{"compound": "ordered Sn₀.₅Ge₀.₅O₂", "space_group": "No. 65", "system": "missing oxygen atom (V_O), Wyckoff 4i, x = 0, y = 0.32, z = 0, growth conditions giving the defect its lowest formation energy", "method": "r²SCAN with HSE06 band edges", "formation energy with Fermi level at valence band top (charge +2) [eV]": -3.50, "formation energy with Fermi level at valence band top (charge 0) [eV]": 1.81}
{"compound": "LuCr4Al8", "space_group": "I4/mmm", "system": "(100) surface, ending in LuAl4 over Al and, on the other side, ending in Al over Al and 4 Cr", "method": "DFT-r2SCAN", "mean surface energy [J/m²]": 1.51, "mean tensile surface stress averaged over directions [N/m]": 0.9}
{"compound": "Al2O3", "space_group": "C2/m", "system": "Pd migration by the interstitial mechanism, θ-phase, charge 0", "method": "DFT-HSE06", "migration barrier (along [0 1 0]) [eV]": 0.27}
{"compound": "HgZn2Se3", "space_group": "Cc", "system": "(010) surface, ending in HgZnSe over Se, from the bulk band edges", "method": "DFT-HSE06", "ionization energy [eV]": 6.15}